At the PBEsol level, Fe3Mn13 (Amm2, orthorhombic) (-1.2% biaxial strain in the (100) plane) (remark: doubtful) shows a N(E) within ~0.4 eV of EF of 1.230 states/eV per atom, a spin polarization ratio near the Fermi energy of -9.22 %, a largest local spin magnetic moment μ_spin of 1.355 μB, an energy difference ΔE with respect to the unstrained lattice of 3.122 meV/atom and an avg. in-plane stress (+ = tension) of -4.029 GPa.

At the PBEsol level, Sc4CoRu3C8 (I-42m) (at 6 GPa) shows a N(E) within ~0.4 eV of EF of 0.420 states/eV per atom.

At the r2SCAN level, Ir2MgO6 (Cmmm, orthorhombic) shows a N(E) within ~0.4 eV of EF of 0.476 states/eV per atom and an energy difference ΔE with respect to the P42/mnm ordered configuration of 25.68 meV/atom.

According to rev-vdW-DF2, VWSSe2Te (P3m1, trigonal) has a N(E) within ~0.4 eV of EF of 0.404 states/eV per atom, a spin polarization ratio near the Fermi energy of -18.42 % and a largest local spin magnetic moment μ_spin of 0.852 μB.

At the LDA level, NbRu3O8 (C2/m) (at 20 GPa) shows a N(E) within ~0.4 eV of EF of 0.657 states/eV per atom.

According to PBEsol, Ta2Ba3NaO9 (P-3m1, trigonal) (+1.8% shear strain between [1-100] and [11-20]) has a N(E) within ~0.4 eV of EF of 0.651 states/eV per atom, an energy difference ΔE with respect to the unstrained lattice of 0.861 meV/atom and a shear stress component of 1.075 GPa.

According to r²SCAN-L, Zr3O5 (C2/c) (remark: doubtful: the average over energy may be far from the value at the Fermi level itself, and can even change the other way) has a N(E) within ~0.4 eV of EF of 0.285 states/eV per atom.

At the PBEsol level, IrCo2Ni8 (C2/m) (-1% uniaxial strain along [010]) shows a N(E) within ~0.4 eV of EF of 1.365 states/eV per atom, a spin polarization ratio near the Fermi energy of -43.74 %, a largest local spin magnetic moment μ_spin of 1.736 μB, an energy difference ΔE with respect to the unstrained lattice of 0.590 meV/atom and a σ (uniaxial, tension positive) of -1.732 GPa.

At the r2SCAN level, Ir2ScHf (P4_2/mmc, tetragonal) (+3.6% uniaxial strain along [100], other dimensions held) (remark: doubtful: the cells may differ in a second way, such as a distortion that only some of them made, so their differences needn't come from the stated change) shows a N(E) within ~0.4 eV of EF of 0.653 states/eV per atom.

According to WC, Mn5ZrHf4 (P4/mmm, tetragonal) (spins ferromagnetic) has a N(E) within ~0.4 eV of EF of 1.287 states/eV per atom, a spin polarization ratio near the Fermi energy of -45.67 % and a largest local spin magnetic moment μ_spin of 0.828 μB.

According to mBEEF, Y3Si (Pm-3m, cubic) has a N(E) within ~0.4 eV of EF of 1.178 states/eV per atom.

At the PBEsol level, Pd8Cr (I4/mmm, tetragonal) (no spin) shows a N(E) within ~0.4 eV of EF of 1.540 states/eV per atom and an energy referenced to the state obtained from a ferromagnetic (FM) initial guess of 340.1 meV per Cr atom.

At the PBEsol+SOC level, U3O8 (Cmmm) (started as C222) (remark: doubtful) shows a N(E) within ~0.4 eV of EF of 0.945 states/eV per atom, a largest local spin magnetic moment μ_spin of 0.404 μB and a max. abs. orbital moment on a single atom of 0.572 μB.

According to mBEEF, YScTe4 (C2) has a N(E) within ~0.4 eV of EF of 0.345 states/eV per atom.

According to r²SCAN+rVV10, Sn3Si5C8 (P3m1, trigonal) has a N(E) within ~0.4 eV of EF of 0.179 states/eV per atom.

According to SG4, MnMoAs (P-43m, cubic) (-0.75% uniaxial strain along [110]) has a N(E) within ~0.4 eV of EF of 0.470 states/eV per atom, an energy difference ΔE with respect to the unstrained lattice of 0.536 meV/atom and a σ (uniaxial, tension positive) of -1.471 GPa.